Calculated properties

transition-state theory on r²SCAN+rVV10 with PBEsol's prefactor predicts that a single ruthenium adatom at a B step with a triangular microfacet on Ru(0001), with Ge in every third edge site (remark: this method missed its lab check on barriers; the adatom is metastable, as it's lower once it enters or rearranges the surface; the program warned about an electronic state; functionals disagree on its spin; the slab's magnetism may be an artefact; the added element's arrangement is assumed) has a rate per path of descending the step by a hop (25 °C) of 950 s⁻¹, a rate per path of descending the step by a hop (100 °C) of 75000 s⁻¹, a rate per path of descending the step by a hop (250 °C) of 1.1e+07 s⁻¹ and a rate per path of descending the step by a hop (400 °C) of 1.8e+08 s⁻¹.